Computed values

| crystal | system | theory | remark | result |
|---|---|---|---|---|
| clean (110) surface of RuAl | surface Ru atom (bonded to 6 Al and 4 Ru, and to Cl and W of the adsorbate; 0.2 Å above the adsorbate-free surface's top heavy atom; one of 2 alike) beside intact adsorbed WOCl4, adsorbate coverage of 1.00 per nm² | r²SCAN ΔSCF on r²SCAN+rVV10 geometries | its lab check passed, but had no case like this; its calibration, in a metal, may not carry over; at best metastable, as a reacted form is lower | Ru 3d5/2 core-electron binding energy (CEBE) from EF on a scale anchored to one measured line 278.94 eV |
| adsorbate-free Ru (0001) facet | surface Ru atom (bonded to 9 Ru, and to N of the adsorbate; 0.1 Å above the adsorbate-free surface's top heavy atom) beside intact adsorbed MeNH2, adsorbate coverage of 0.99 per nm² | r²SCAN ΔSCF on r²SCAN+rVV10 geometries | its lab check passed, but had no case like this | Ru 3d5/2 core-electron binding energy (CEBE) from EF on a scale anchored to one measured line 279.85 eV; XPS chemical shift of Ru 3d5/2 from the substrate component -0.15 eV; Ru 3d5/2 core-level shift excluding final-state screening, relative to the same line of the substrate -0.13 eV; final-state (screening) contribution to the Ru 3d5/2 binding energy shift from the substrate line -0.02 eV |